Calculated properties

PdLa<sub>2</sub>As (space group Cmcm), (110) slab, 8.1 Å film by PBEsol → work function Φ 2.5 eV